Computed values

When Eu1 Sb2 Si1 in #156 is calculated with DFT (PBEsol) (remark: doubtful), the DOS within ~0.2 eV of E_F is 0.872 states/eV per atom and the spin polarisation of the electronic states near the Fermi level is 32.62 %. We ran DFT-LDA on Al1 Co4 Fe2 In1 in #166 (remark: doubtful) and found that its DOS within ~0.2 eV of E_F is 0.396 states/eV per atom and its spin polarisation of the electronic states near the Fermi level is 18.33 %. When C2 Si1 Ta1 in #186 (-1.5% uniaxial strain along [1-100]) is calculated with DFT (PBEsol), the DOS within ~0.2 eV of E_F is 0.365 states/eV per atom, the ΔE vs. the undeformed cell is 2.914 meV atom⁻¹ and the axial stress under uniaxial loading (tensile positive) is -5.032 GPa. We ran DFT (PBE) on PdNiSi2 in P21/m (+1.5% biaxial strain in the (001) plane, other dimensions held) and found that its DOS within ~0.2 eV of E_F is 0.335 states/eV per atom, its ΔE vs. the undeformed cell is 6.744 meV atom⁻¹ and its ⟨σ_∥⟩ (tension positive) is 5.027 GPa. When N3 Nb1 Ti1 V1 in #44 is calculated with DFT-LDA, the DOS within ~0.2 eV of E_F is 0.590 states/eV per atom and the largest local spin magnetic moment μ_spin is 0.000 μB. When ε-FeSi-type nickel monosilicide is calculated with DFT (PBE), the DOS within ~0.2 eV of E_F is 0.342 states/eV per atom and the energy relative to the Pnma phase is 95.89 meV atom⁻¹. We ran DFT (PBEsol) on a two-dimensional structure of Pd1 S4 Se2 Ta2 and found that its DOS within ~0.2 eV of E_F is 0.140 states/eV per atom. When WHfO4 in Cmmm (at 8 GPa) is calculated with SCAN, the DOS within ~0.2 eV of E_F is 0.662 states/eV per atom.